Calculated properties

Q: What does r2SCAN+rVV10 give for the etch step SF4(g) → F (on 2 Sr) + F (on 3 Sr and 1 Ti) + SF2 (on 2 O and 2 Sr) (SF4 breaking its S-F bond) on pristine SrO-terminated (001) facet of SrTiO3 in its tetragonal phase (in-plane supercell area: 1.21 nm2) (remark: the saddle covers only a later part of the step)?
A: The F-S separation at the saddle point (bond broken in the reaction) is 2.04 Å and the lower limit of the imaginary vibrational frequency at the transition state is 139 cm⁻¹.

Q: What does r2SCAN+rVV10 give for the etch step SF6(g) → 3 F (each on 1 Re) + SF3 (near the surface, with no covalent bond to it), where the SF3 is held as a cation (SF6 breaking its S-F bond) on Re (0001) surface, no adsorbates (in-plane supercell area: 1.05 nm2)?
A: The F-S separation at the saddle point (bond broken in the reaction) is 1.69 Å and the lower limit of the imaginary vibrational frequency at the transition state is 362 cm⁻¹.

Task: estimate the r2SCAN+rVV10 result for the etch step SF6(g) → F (on 1 Zr) + F (on 2 Zr) + SF4 (on 1 Zr), where the SF4 is held only through its F, with no bond from its S to the surface (SF6 breaking its S-F bond) on ZrO2(-111) (monoclinic phase, bare surface) (in-plane supercell area: 1.33 nm2) (remark: its electronic state is in doubt).
Answer: F-S separation at the saddle point (bond broken in the reaction) 2.15 Å and lower limit of the imaginary vibrational frequency at the transition state 119 cm⁻¹

Q: What does r2SCAN+rVV10 give for the etch step SF6(g) → 3 F (each on 1 W) + SF3 (near the surface, with no covalent bond to it), where the SF3 is held as a cation (SF6 breaking its S-F bond) on W (110) surface, no adsorbates (in-plane supercell area: 1.13 nm2)?
A: The F-S separation at the saddle point (bond broken in the reaction) is 1.67 Å and the lower limit of the imaginary vibrational frequency at the transition state is 319 cm⁻¹.